* bare Cu2O(111), ordered monolayer of the phosphonic acid C6H6F9O3P (R-PO(OH)2 → RPO3H* + H*, R = 1H,1H,2H,2H-perfluorohexyl, H* on a surface anion), 3.23 molecules per nm², 1 per cell: optB88-vdW on rev-vdW-DF2 geometries (remark: not checked against measurements; a non-stoichiometric surface may be more stable; includes a rearrangement of the surface) reaction energy per molecule (from the uncoated surface and the gas, negative if favourable) -3.05 eV
* clean monoclinic HfO2(001), ordered monolayer of the alcohol C4H10O (R-OH → RO* + H*, R = butyl, H* on a surface anion), 2.53 molecules per nm², 2 per cell: r²SCAN+rVV10 on rev-vdW-DF2 geometries (remark: not checked against measurements) reaction energy per molecule (from the uncoated surface and the gas, negative if favourable) -2.74 eV
* bare Ru(0001), ordered monolayer of the thiol C10H5F17S (R-SH → RS* + ½ H2, R = 1H,1H,2H,2H-perfluorodecyl), 2.65 molecules per nm², 1 per cell: rev-vdW-DF2 (remark: not checked against measurements) reaction energy per molecule (from the uncoated surface and the gas, negative if favourable) -2.87 eV, reaction energy per area (from the uncoated surface and the gas, negative if favourable) -7.6 eV/nm², work function of the uncoated surface 5.35 eV
* pristine Co(0001), ordered monolayer of the phosphonic acid C12H27O3P (R-PO(OH)2 → RPO3H* + ½ H2, R = dodecyl), 3.81 molecules per nm², 1 per cell: optB88-vdW on rev-vdW-DF2 geometries (remark: not checked against measurements) reaction energy per molecule (from the uncoated surface and the gas, negative if favourable) -3.07 eV
* pristine Mo(110), ordered monolayer of the carboxylic acid C19H38O2 (R-COOH → RCOO* + ½ H2, R = octadecyl), 4.77 molecules per nm², 1 per cell: BEEF-vdW on rev-vdW-DF2 geometries (remark: not checked against measurements; a carboxylate has bent over, and binds through its carbon too) reaction energy per molecule (from the uncoated surface and the gas, negative if favourable) -2.73 eV
* adsorbate-free TiN(100), ordered monolayer of the carboxylic acid C13H26O2 (R-COOH → RCOO* + ½ H2, R = dodecyl), 3.2 molecules per nm², 2 per cell: rev-vdW-DF2 (remark: not checked against measurements) reaction energy per molecule (from the uncoated surface and the gas, negative if favourable) -3.13 eV, reaction energy per area (from the uncoated surface and the gas, negative if favourable) -10.0 eV/nm², work function of the uncoated surface 3.18 eV
* hydroxylated α-Al2O3(0001) slab with 15.3 bridging OH per nm² of surface, ordered monolayer of the aminosilane C16H21NSi (O-H* + R-SiMe2(NMe2) → O-SiMe2R* + HNMe2, R = biphenyl-4-yl), 3.41 molecules per nm², 2 per cell: rev-vdW-DF2 (remark: not checked against measurements; includes a rearrangement of the surface) reaction energy per molecule (from the uncoated surface and the gas, negative if favourable) 0.17 eV, reaction energy per area (from the uncoated surface and the gas, negative if favourable) 0.6 eV/nm²
* pristine W(110), ordered monolayer of the alcohol C8H18O (R-OH → RO* + ½ H2, R = octyl), 3.54 molecules per nm², 1 per cell: BEEF-vdW on rev-vdW-DF2 geometries (remark: not checked against measurements) reaction energy per molecule (from the uncoated surface and the gas, negative if favourable) -1.73 eV, work function of the uncoated surface 5.05 eV
* pristine Cu(100), ordered monolayer of the alkyne C6H10 (R-C≡CH → RCC* + ½ H2, R = butyl), 5.26 molecules per nm², 2 per cell: rev-vdW-DF2 (remark: not checked against measurements) reaction energy per molecule (from the uncoated surface and the gas, negative if favourable) -1.28 eV, reaction energy per area (from the uncoated surface and the gas, negative if favourable) -6.7 eV/nm², work function of the uncoated surface 4.82 eV
* bare rutile TiO2(110), ordered monolayer of the thiol C18H38S (R-SH → RS* + H*, R = octadecyl, H* on a surface anion), 2.61 molecules per nm², 1 per cell: r²SCAN+rVV10 on rev-vdW-DF2 geometries (remark: not checked against measurements; sensitive to the slab's thickness) reaction energy per molecule (from the uncoated surface and the gas, negative if favourable) -2.47 eV
* SiO2(0001) (α-quartz, 9.7 geminal SiOH/nm²), ordered monolayer of the aminosilane C15H35NOSi (O-H* + R-SiMe2(NMe2) → O-SiMe2R* + HNMe2, R = 11-hydroxyundecyl), 1.95 molecules per nm², 2 per cell: r²SCAN+rVV10 on rev-vdW-DF2 geometries (remark: not checked against measurements) reaction energy per molecule (from the uncoated surface and the gas, negative if favourable) -1.33 eV
* 2×1 reconstruction of Si(100) with one H at each end of every dimer, ordered monolayer of the alkyne C20H38 (Si-H* + R-C≡CH → Si-CH=CHR*, R = octadecyl), 3.38 molecules per nm², 2 per cell: r²SCAN+rVV10 on rev-vdW-DF2 geometries (remark: not checked against measurements) reaction energy per molecule (from the uncoated surface and the gas, negative if favourable) -3.59 eV
* pristine Au(111), ordered monolayer of the thiol C11H24S (R-SH → RS* + ½ H2, R = undecyl), 3.92 molecules per nm², 2 per cell: BEEF-vdW on rev-vdW-DF2 geometries (remark: not checked against measurements; without the metal adatoms that real thiolates bind; without the herringbone reconstruction) reaction energy per molecule (from the uncoated surface and the gas, negative if favourable) -0.72 eV